Computed values

Formula	Symmetry	Case	Method	Remark	Result
boron nitride	F4̄3m, No. 216	O-for-N substitution complexed with a C-for-B substitution (O_N–C_B), charge +1, C3v symmetry, atom: the defect's C, with 3 N as neighbours	HSE06 at r2SCAN's lattice	-	ωE (stiffest axis, all other atoms clamped) 1046 cm⁻¹
polar orthorhombic hafnium dioxide	Pca2₁, No. 29	missing O atom complexed with a Si-for-Hf substitution (V_O–Si_Hf), charge +1, spin 1/2, on the O site with 4 Hf at a mean 2.18 Å, about C1 symmetry, nucleus: O with 4 Hf at 2.12 to 2.23 Å, 2.21 Å from the atom with the most spin	r2SCAN on HSE06 geometries	the electron may be partly the host's own	¹⁷O CQ -1.36 MHz; ∫(ρ↑ − ρ↓) dV over the atom's Voronoi cell 0.059 electrons
a-SiO₂, surface OH number density = 4.1 per nm²	-	etch step (*O)3Si(OH) + HF(g) + H2O(g) → (*O)2SiF(OH) + *OH + H2O(g) (HF breaking the Si-O back bond, with H2O as the proton's relay), Si site with initial Si–O bond lengths of 1.60, 1.63, 1.64 and 1.64 Å, cell area 1.45 nm²	ωB97M-V//r2SCAN+rVV10	not checked against measurements; a better way to the gas may need less; one patch of a glass that a learned potential made; one site of one small amorphous model; the surface is metastable, as it has a lower form	product desorption energy 0.70 eV
wurtzite aluminum nitride	P6₃mc, No. 186	Zn-for-Al substitution complexed with a Ca-for-Al substitution (Zn_Al–Ca_Al), charge 0, spin 1, about C1 symmetry, nucleus: Al with 4 N at 1.86 to 1.89 Å, 3.99 Å from the atom with the most spin	DD-PBE0 on HSE06 geometries	-	²⁷Al quadrupolar coupling constant -3.71 MHz; ∫(ρ↑ − ρ↓) dV over the atom's Voronoi cell -0.002 electrons
the transition state of the gas-phase protolysis BI(CH3)2 + HI → BI2CH3 + CH4	-	singlet path	ωB97X-D3(BJ)	-	r(B–C) for the bond being broken 1.71 Å; Mayer bond order (MBO) of the B–C bond being broken 0.85; r(H–I) for the bond being broken 1.86 Å; Mayer bond order (MBO) of the H–I bond being broken 0.47; r(B–I) for the bond being formed 2.50 Å; Mayer bond order (MBO) of the B–I bond being formed 0.61
rhombohedral barium titanium oxide	-	N interstitial (Nᵢ)	r2SCAN with HSE06 band edges	a lower state may be missing; an unsure finite-size correction; the host's gap is unsure	trap level Et − Ev (5+/3+) 0.53 eV; trap depth Ec − Et (5+/3+) 3.43 eV
first transition state in the aqueous cleavage of the In-O bond of In(OH)2(H2O)-OSn(OH)3 (a cluster model of an oxide of In, Ga, Zn or Sn, such as IGZO or ITO) by HF	-	3 further explicit waters, etchant at 1 mol/L, a path on which the metal first binds the new group; at this point: In-F forms and 2 H transfers	ωB97M-V/SMD//B3LYP-D4	-	Wiberg bond index of the In–O bond to the leaving group 0.36; intrinsic atomic orbital (IAO) charge on the In center 1.61 e; IAO-derived partial atomic charge on the O being displaced -0.88 e; Wiberg bond order of the In–F bond being formed 0.12
sapphire (aluminium oxide)	-	O self-interstitial complexed with an Y-for-Al substitution (Oᵢ–Y_Al), q = 0	r²SCAN	-	net atomic charge from Bader analysis for one O atom 1.2 Å from the center of the defect -0.78 e; net atomic charge from Bader analysis for one O atom 1.8 Å from the center of the defect -1.58 e; net atomic charge from Bader analysis for one O atom 2.0 Å from the center of the defect -1.61 e; net atomic charge from Bader analysis for one O atom 2.1 Å from the center of the defect -1.60 e; net atomic charge from Bader analysis for one O atom 2.2 Å from the center of the defect -0.96 e; net atomic charge from Bader analysis for one Al atom 2.3 Å from the center of the defect 2.49 e
heavily magnesium-doped AlSb (F-43m, 1.1×10²¹ dopant atoms/cm³ on 6.25% of the aluminum sites)	-	regular array of uncharged dopant atoms, r2SCAN+rVV10-optimized cell of the undoped host, spin-orbit effects omitted	r²SCAN	not checked against measurements	Fermi velocity relative to that of the undoped band, corrected for supercell zone folding 0.94; Bloch character of the unfolded band at the Fermi energy 82 %; Mg contribution to the band at the Fermi level 1.0 %; projected weight of the undoped band on the atom to be replaced, at the Fermi surface 0.9 %
aqueous cleavage of the Sn-O bond of Sn(OH)3-OSn(OH)2CH3 (a cluster model of a tin-oxo resist) by water	-	hydrolysis in pure water, 3 additional explicit water molecules	ωB97M-V/SMD//B3LYP-D4	this method missed its lab check; includes the metal's uptake of water; the metal may hold too few waters; forms with a further bridge, which can be much lower, were left out	Gibbs free energy of the product complex relative to the separated reactants at 25 °C -41.5 kJ/mol
non-crystalline In-Ga oxide of metal composition In:Ga = 1:2	-	Ga atom (with a share of the trapped electrons; neighbours O at 1.88, 1.88 and 1.89 Å; nearest metal In at 2.61 Å; 3.06 Å from the defect) at interstitial H (charge -1; as a hydroxyl; nearest metals Ga at 2.3 Å, In at 2.5 Å, In at 2.5 Å, In at 2.8 Å and Ga at 3.1 Å)	LAK on r2SCAN geometries	such values missed their lab check; a learned potential made the glass; metals trap two of the electrons, and in HSE06 such forms are almost never as stable as charge +1; includes a lasting rearrangement of the glass	quadrupole interaction constant C_Q of the ⁷¹Ga nucleus 28.3 MHz; electric field gradient asymmetry parameter 0.38
an antiparallel bilayer of GaSe-type InS midway between AbbA BaaB and AbbA CbbC stacking	-	sites lettered from the bottom, anions in capitals	LDA	not checked against measurements	total energy relative to AbbA BaaB stacking 18.88 meV per unit cell; spacing of the atomic planes bounding the van der Waals gap 2.962 Å
unbroken, regular Si-O bond in the vicinity of the a-HfO₂-on-a-SiO₂ interface (model no. 2)	-	0.7 Å into the amorphous SiO2 from interface 1, total charge 0, reaction: Si-O + H2 → Si-H + H-O	HSE06	one path at one site in one model; not checked against measurements	barrier for the forward reaction 2.69 eV; backward barrier 0.69 eV; reaction energy 2.00 eV
hexagonal lanthanum(III) oxide	P3̄m1, No. 164	Zr-for-La substitution (Zr_La), charge 0, spin 1/2, about Cs symmetry, nucleus: O with 1 Zr at 2.15 Å and 3 La at 2.32 to 2.37 Å, 2.15 Å from the atom with the most spin	HSE06	this charge is never the stable one	oxygen-17 hyperfine interaction tensor eigenvalue closest to zero -0.34 MHz; ¹⁷O A-tensor eigenvalue of intermediate magnitude -0.50 MHz; largest-magnitude principal value of the ¹⁷O hyperfine tensor -18.5 MHz; core spin-polarisation contribution to A_iso(¹⁷O) 4.52 MHz
gas-phase silylation reaction BBr₃ + SiHCl₃ → BBr₂SiCl₃ + HBr	-	-	PBE0-D3(BJ)//ωB97X-D3(BJ)	not checked against measurements	singlet TS enthalpy relative to isolated reactants (T = 298 K) 131.7 kJ/mol
amorphous In-Ga-Zn-O (In:Ga:Zn = 3:2:1)	-	Zn atom (bonded to 4 O; 3.32 Å from the defect) at interstitial H (charge -1; as H on metal; nearest metals Zn at 1.8 Å, In at 1.8 Å, In at 2.7 Å, Zn at 3.3 Å and Zn at 3.3 Å)	r²SCAN	not checked against measurements; a learned potential made the glass; usually not the lowest form at this charge; without the cell's charged background, about 0.2 eV higher per unit of positive charge; with the core hole its sign may differ	initial-state Zn 1s core-level binding energy shift relative to the Zn average in the defect-free film -0.15 eV; initial-state Zn 1s core-level shift (CLS) from the same atom's binding energy in the pristine structure -0.21 eV
amorphous In-Ga oxide (In:Ga = 3:1)	-	O atom (neighbours In at 2.07 Å (which has 6 O), In at 2.09 Å (6 O), In at 2.19 Å (6 O)), defect-free, quenched sample 8, 1 eV broadening, energy scale calibrated to ZnO's measured peak	r2SCAN with a full core hole	not checked against measurements; a learned potential made the glass	absolute height of the 1st of 4 peaks in the oxygen K-edge absorption spectrum 0.83 Mb; O K-edge absorption cross section at the 2nd of 4 peaks 0.74 Mb; σ_abs at the 3rd of 4 O K-edge peaks 0.41 Mb; O K-edge absorption cross section at the 4th of 4 peaks 0.41 Mb
SiI₂CH₃* → SiICH₃* + I* on the Si-terminated Mo₅Si₃(110) surface	-	-	RPBE//rev-vdW-DF2	-	forward barrier Ea,fwd, referenced to the adsorbed reactant 0.24 eV
bare Mo(110)	-	ordered monolayer of the thiol C7H8S (R-SH → RS* + ½ H2, R = benzyl)	BEEF-vdW on rev-vdW-DF2 geometries	this kind of calculation missed its lab check	packing density with the lowest energy per molecule among 3.58, 4.09 and 4.77 3.58 molecules/nm²
amorphous In-Ga-Zn-O (In:Ga:Zn = 2:1:3)	-	Ga atom (bonded to 5 O; 3.62 Å from the defect) at an O vacancy (charge 0; the missing O was bonded to 1 In and 2 Zn; nearest metals Zn at 1.2 Å, In at 1.8 Å, Zn at 2.5 Å, Zn at 3.3 Å and Zn at 3.3 Å)	r²SCAN	such values missed their lab check; a learned potential made the glass	quadrupole interaction constant C_Q of the ⁷¹Ga nucleus 13.2 MHz; electric field gradient asymmetry parameter 0.46
P migration toward the Al-terminated (100) face of RuAl from below	-	1.4 P·nm⁻², most stable 2.15–4.3 Å subsurface site → most stable surface site	BEEF-vdW on rescaled rev-vdW-DF2 geometries	not checked against measurements; metastable, as a structure with a displaced host atom lies over 1 eV lower; the saddle leads to a state with a displaced host atom; not the effective barrier, as the route passes a lower minimum that would trap the atom	transition-state energy relative to the initial state, excluding zero-point energy 0.07 eV
amorphous In-Ga-Zn-O (In:Ga:Zn = 1:3:6)	-	O atom (neighbours Zn at 1.97 Å (which has 4 O), Zn at 2.04 Å (4 O), In at 2.09 Å (5 O), In at 2.33 Å (6 O); 2.45 Å from the defect) at an O vacancy (charge 0; the missing O was bonded to 1 Ga and 3 Zn; nearest metals Ga at 1.4 Å, Zn at 1.7 Å, Zn at 1.8 Å, Zn at 2.5 Å and Zn at 3.5 Å)	r2SCAN ΔSCF	not checked against measurements; a learned potential made the glass	O 1s core-level binding energy shift relative to the O average in the defect-free film -0.02 eV
amorphous In-Ga-Zn oxide (In:Ga:Zn = 2:3:1)	-	O atom (neighbours Ga at 1.84 Å (which has 4 O), In at 2.10 Å (5 O), In at 2.18 Å (6 O)), defect-free, quenched sample 8, 1 eV broadening, energy scale calibrated to ZnO's measured peak	LAK with a full core hole on r2SCAN geometries	such values missed their lab check; a learned potential made the glass	rising-edge energy at 0.25 Mb in the O K-edge absorption spectrum 531.86 eV; centre of gravity of the oxygen K-edge X-ray absorption spectrum over 528–548 eV 538.63 eV; 1st peak energy in O K-XANES (of 4 peaks) 533.8 eV; O K-edge XAS peak position (peak 2 of 4) 538.1 eV; position of the 3rd of 4 oxygen K-edge X-ray absorption peaks 540.1 eV; energy of the 4th of 4 peaks in the oxygen K-edge X-ray absorption spectrum 545.5 eV
non-crystalline Ga-Zn oxide of metal composition Ga:Zn = 1:2	-	O atom (bonded to 1 Ga and 3 Zn; 3.98 Å from the defect) at an O vacancy (charge +2; the missing O was bonded to 4 Zn; nearest metals Zn at 2.2 Å, Zn at 2.6 Å, Zn at 2.8 Å, Ga at 3.1 Å and Zn at 3.3 Å)	HSE06 on r2SCAN geometries	such values missed their lab check; a learned potential made the glass; includes a lasting rearrangement of the glass	¹⁷O quadrupole coupling constant (C_Q) -2.34 MHz